Simulation summary

crystal, space group, functional, surface energy [J/m2]
Al3ZnHf2 (10-10), P6_3/mmc, r2SCAN meta-GGA, 1.86